F/NH-terminated β-Si3N4(0001) (6.0 F/nm², 6.0 NH/nm²), etch step (*N)2(*NH)SiF + HF(g) + H2O(g) → (*N)(*NH)SiF2 + *NH + H2O(g) (HF breaking the Si-N back bond (to *N), with H2O as the proton's relay), 1.50 nm² cell | HSE06-D3(BJ)//r²SCAN+rVV10 with a CCSD(T) cluster correction (remark: not checked against measurements) | energy of co-adsorption of both molecules prior to reaction (exothermic negative) -0.82 eV | reaction energy from separated reactants to separated products 0.18 eV | final-state energy relative to the separated reactants (products still adsorbed) -0.21 eV
hydroxylated (101) surface of α-cristobalite SiO2 with 4.9 single silanol groups nm⁻², etch step (*CH2)2(*O)SiF + HF(g) + NH3(g) → (*CH2)(*O)SiF2 + *CH3 + NH3(g) (HF breaking the Si-C back bond, with NH3 as the proton's relay; CH2 in place of two of the site's O neighbours), 1.63 nm² cell | r²SCAN+rVV10 (remark: not checked against measurements; a proton is already shared or passed in the adsorbed state) | E_ads of both molecules together before reaction (negative if bound) -1.62 eV